Calculated properties

Compound; Space group; Case; Method; Remark; Substitution energy [eV]
Au₄Zn₃In; #51; Al substituting for In (AlIn), 1 in 4; r²SCAN; doubtful: it includes the strain energy of another functional's geometry; -0.57
ScInMnSe₃; #63; Tl substituting for In (TlIn), 1 in 6; HSE06; "not the ground state; doubtful: it includes the strain energy of another functional's geometry"; -0.53
Ba₅Cr₅O₁₄; #164; F substituting for O (FO) (2-fold site), 1 in 14; PBEsol; not the ground state; -0.35
YScAu₂Ge₂; #156; Ni substituting for Au (NiAu) (7-fold site), 1 in 8; rev-vdW-DF2; doubtful: it includes the strain energy of another functional's geometry; -0.26
L12 TiIr₃; #221; Lu substituting for Ti (LuTi), 1 in 8; SG4; -; 1.31
In₂ZrSe₃; #11; Sb substituting for Se (SbSe) (3-fold site), 1 in 12; r2SCAN+rVV10; -; 1.95
Ga4AlAs5; I-4; Pb substituting for Al, 1 in 4; LDA; doubtful; 1.82
CdC₄N₂H₄Cl₂; #12; Te substituting for Cl (TeCl), 1 in 4; r²SCAN; -; 3.01
CuAu-ordered CuInS₂; -; Ge substituting for Cu (GeCu), 1 in 8; SOGGA; doubtful: it includes the strain energy of another functional's geometry; 2.20
Ag2MnSnS4; I-42m; Al substituting for Sn, 1 in 4; PBEsol; -; -1.54
TiAl₂; #194; Mn substituting for Ti (MnTi), 1 in 12; rev-vdW-DF2; doubtful: it includes the strain energy of another functional's geometry; 1.58
cubic antiperovskite Ba₃SnO; -; S substituting for O (SO), 1 in 8; PBEsol; -; 2.27
SrCaRu₂O₆; #38; P substituting for O (PO) (site 2 of 4), 1 in 18; PBEsol; -; 5.04
InGaAl₂N₄; #121; Si substituting for Al (SiAl), 1 in 8; MACE-MPA-0 (machine-learned potential); -; 0.51
Ba₂F₅; #72; S substituting for F (SF) (site 2 of 3), 1 in 20; PBEsol; -; -2.93
L21 FeCo₂Ga; -; Ta substituting for Ga (TaGa), 1 in 8; r²SCAN; -; 0.19
Zr₂AgS₄; #227; Se substituting for S (SeS), 1 in 32; r2SCAN+D3(BJ)-ATM; -; 0.56
PbSnSSe; #8; Te substituting for Se (TeSe) (next to 2 Pb and 3 Sn), 1 in 6; rVV10; -; 0.54
BeZn₄S₅; #119; In substituting for Zn (InZn) (site 2 of 2), 1 in 20; HSE06; doubtful: it includes the strain energy of another functional's geometry; 2.39
pyrite-type RuO₂; -; C substituting for O (CO), 1 in 16; PBEsol; -; 4.58
LaRuSbO₆; #149; Fe substituting for Ru (FeRu), 1 in 6; PBEsol; -; -0.61
FePt₃; #123; Ir substituting for Pt (IrPt) (site 2 of 2), 1 in 24; mBEEF; doubtful: it includes the strain energy of another functional's geometry; 0.53
AuIn₂; #225; Sr substituting for In (SrIn), 1 in 16; MACE-MPA-0 (machine-learned potential); -; -0.69
CrB-type NiB; -; Ge substituting for Ni (GeNi), 1 in 12; PBEsol; -; 4.02
Co₂AuCu₃Sn₆; #149; Ni substituting for Co (NiCo) (next to 2 Cu and 6 Sn), 1 in 6; WC; doubtful: it includes the strain energy of another functional's geometry; -0.35
SrIr₂B₂; #70; Al substituting for B (AlB), 1 in 12; HSE06; -; 0.61
Ruddlesden-Popper Ba2ZrO4; I4/mmm; Ca substituting for Zr, 1 in 5; HSE06; doubtful: it includes the strain energy of another functional's geometry; 8.39
HfRhAs; #62; P substituting for As (PAs), 1 in 8; PBEsol; -; -0.85
monoclinic Pt₃Si; -; Au substituting for Si (AuSi), 1 in 8; SevenNet-l3i5 (machine-learned potential); -; 2.74
D022 VAl₃; -; Sc substituting for Al (Sc_Al) (site 1 of 2), 1 in 27; r²SCAN; -; 0.55
chalcopyrite ZnSiN₂; -; In substituting for Zn (InZn), 1 in 8; r2SCAN+D3(BJ)-ATM; doubtful: it includes the strain energy of another functional's geometry; 3.17
Pd₅Al₂; #15; Ag substituting for Pd (AgPd) (12-fold site), 1 in 20; MACE-MPA-0 (machine-learned potential); -; 0.62